First-principles data

monoclinic HfBaSb2O8 (C2/m, #12), (001) biaxial strain, ε = -1.5% by r²SCAN => conduction-band effective mass 0.48 m_0
monoclinic Mg3Au8 (C2/m, #12) by GGA-PBEsol => bulk modulus K 132 GPa
tetragonal Co8Nb (I4/mmm, #139) by r²SCAN => DOS near EF (about ±0.2 eV) 0.931 states/eV per atom, electron spin polarization in an energy window around EF -62.89 %, maximum local spin moment 1.748 μ_B
trigonal AgLi2F3 (P-3m1, #164), external pressure of 3 GPa by HSE06+BSE => binding energy of the first direct exciton 1.770 eV, optical gap (lowest bright exciton) 3.426 eV
cubic Rn (Fm-3m, #225) by HSE12 => conduction-band effective mass 0.32 m_0
monoclinic ordered IrI2.5Br0.5 (Cm, #8) by HSE => theoretical band gap 2.3 eV
cubic Sr3GeO5 (P-43m, #215) by GGA-PBEsol => bulk modulus K 90 GPa
tetragonal NiPd2SiGe2 (P-4m2, #115) by GGA-PBEsol => DOS near EF (about ±0.2 eV) 0.305 states/eV per atom